Simulation summary

We ran HSE06@PBE on a (0001)-oriented InGaO3 surface in R-3 (9.3 Å thick film) and found that its electron affinity is 3.9 eV.

We ran GGA-PBE on the (001) surface of Mg2ZnO3 in Immm (18.1 Å film) and found that its electron affinity is 2.9 eV.

We ran PW91 on a sheet of HfSSe in P21/m (2L) and found that its electron affinity is 5.2 eV.

When a sheet of MgSbSe3 is calculated with GGA-PBE, the electron affinity is 4.9 eV.

When a (110)-oriented LiZnP surface in F-43m (10.2 Å thick film) is calculated with PBE0@PBE, the electron affinity is 2.4 eV.

When the (010) surface of SnGeO4 in Cmmm (6.6 Å film) is calculated with SCAN, the electron affinity is 6.5 eV.

When a (100)-oriented ZrTiO4 surface in I-4m2 (3.9 Å thick film) is calculated with LDA+U, the electron affinity is 3.5 eV.

When a (110)-oriented cubic K2SiF6 surface (5.7 Å thick film) is calculated with HSE06@PBE, the electron affinity is 1.2 eV.